Calculated properties

Calculations on Zn substituting for Si in Sc3SiTe2 (C2/m) (1 in 6) with r²SCAN yield an a-axis length of 7.030 angstrom, a cell length b of 12.17 angstrom, a cell length c of 7.122 angstrom, an average of the 6 shortest interatomic distances from the doping site of 2.719 angstrom and a ΔV/V (per-atom volumes) of 0.081 %.